monoclinic HfO₂ [P2₁/c, monoclinic], Oᵢ–Oᵢ pair, charge +2, C1 symmetry, local vibrational mode: the only one, mainly a stretch of O-O | HSE06 at r²SCAN's lattice (remark: its lab check passed, but had no case like this) | harmonic wavenumber for a supercell of 96 lattice sites with single-k-point sampling 980 1/cm
amorphous SiO2 with 4.1 OH per nm², band of the umbrella of CH3 bonded to N (mixed with the antisymmetric deformation of CH3 bonded to Si; 2 modes per cell) at the reacting site before the step O-H* + O-SiMe2(NMe2)* → (O)2SiMe2* + HNMe2 (earlier: SiMe2(NMe2)2 binds at O-H and loses NMe2 as HNMe2), 1.5 nm² cell | rev-vdW-DF2 (remark: such values missed their lab check in r2SCAN+rVV10; one small patch, and a learned potential made the glass) | intensity-weighted mean harmonic frequency 1404 1/cm
H/Si(111) at 1 ML coverage (one H atop each surface Si), band of the rock of CH3 bonded to Si (mixed with the antisymmetric Si-C stretch of CH3 bonded to Si; the 2nd highest in wavenumber of 3 such; 2 modes per cell) at the reacting site after the step Si-H* + SiMe3(NMe2) → Si-SiMe3* + HNMe2, lateral cell size 1.2 nm² | r²SCAN+rVV10 (remark: the product may have lower forms) | intensity-weighted mean harmonic frequency 745 1/cm
4H-SiC [P63mc], C on Si's site next to interstitial C, 4H polytype, charge +1, Cs symmetry, local vibrational mode: the highest of 7, shared by the defect's C and C | DFT (r2SCAN) | harmonic vibrational wavenumber 1424 1/cm | harmonic wavenumber for ¹²C → ¹³C isotopic substitution at both C sites of the defect 1369 1/cm
β-Si₃N₄(0001) with 6.0 NH₂/nm² and 6.0 NH/nm², band of the C-H stretch of CH3 bonded to N (the higher in wavenumber of 2 such; 2 modes per cell) at the reacting site after the step N-H* + SiMe3(NMe2) → N-SiMe2(NMe2)* + CH4, lateral cell size 1.5 nm² | r²SCAN+rVV10 (remark: such values missed their lab check in r2SCAN+rVV10; the product may have lower forms) | intensity-weighted mean harmonic frequency 2990 1/cm | anharmonic wavenumber ν̃_anh (Morse approximation) 2863 1/cm | harmonic frequency with H replaced by D 2207 1/cm
otherwise hydrogen-covered germanium (110) face, band of the Ge-H stretch of GeH bonded to three Ge (2 modes per cell) at the reacting site after the step SiH2Cl2(g) → SiHCl2* + H* (at two bonded surface atoms (bare Ge and bare Ge)), lateral cell size 1.4 nm² | rev-vdW-DF2 (remark: the product may have lower forms) | intensity-weighted mean harmonic frequency 1971 1/cm
hydroxyl-terminated α-Al₂O₃(0001) (15.3 μ-OH/nm²), gain peak (mostly the O-H stretch of hydrogen-bonded OH bonded to two Al; the higher in wavenumber of 2 such) in the infrared difference spectrum (after less before, reacting groups only, field normal to the surface, 20 cm-1 line width) of the step O-H* + O-MoF5* → (O)2MoF4* + HF (earlier: MoF6 binds at O-H and loses F as HF), lateral cell size 1.4 nm² | r²SCAN+rVV10 (remark: such values missed their lab check in r2SCAN+rVV10; the product may have lower forms) | ω_harm 3662 1/cm
AlN(101̄0) fully covered with Al–NH₂ and N–H groups (one adsorbate per top-layer Al or N), band of the Mo-O stretch of O bonded to Mo (mixed with the bend of NH bonded to Al and Mo; the higher in wavenumber of 2 such; one mode per cell) at the reacting site after the step N-H* + MoO2Cl2 → N-MoO2Cl* + HCl, lateral cell size 0.9 nm² | r²SCAN+rVV10 (remark: the product may have lower forms) | ω_harm 989 1/cm | harmonic frequency with H replaced by D 995 1/cm
Co(0001) (clean), band of the wag of CH2 bonded to C and S (mixed with the rock of CH3 bonded to C; one mode per cell) at the reacting site after the step EtSH → SEt* + H* (EtSH dissociates at a bond to H), lateral cell size 0.8 nm² | r²SCAN+rVV10 (remark: such values missed their lab check in r2SCAN+rVV10; the product may have lower forms) | ω_harm 1240 1/cm | harmonic frequency with H replaced by D 983 1/cm
zinc blende InP [F4̄3m, cubic], N_P, charge 0, Td symmetry, local vibrational mode: the only one, 3-fold degenerate | RPBE at r²SCAN's lattice | harmonic wavenumber for a supercell of 64 lattice sites with single-k-point sampling 431 1/cm
GaN(0001), with NH2 on three in four of the top Ga atoms and NH3 on the rest, band of the wag of NH2 bonded to Ga (mixed with the rock of NH2 bonded to Ga; the highest in wavenumber of 3 such; 6 modes per cell), 1.0 nm² cell | DFT (PBEsol) (remark: the slab has an unscreened polarization field) | intensity-weighted mean harmonic frequency 758 1/cm
ordered Hf₀.₅Zr₀.₅O₂ [Pc, monoclinic], F_O–Hᵢ pair, polar orthorhombic phase, Hf and Zr in alternate (001) planes, charge 0, at a 3-fold site of O, C1 symmetry, local vibrational mode: the 3rd highest of 3 | PBEsol at r²SCAN's lattice | harmonic wavenumber for a supercell of 96 lattice sites with single-k-point sampling 1020 1/cm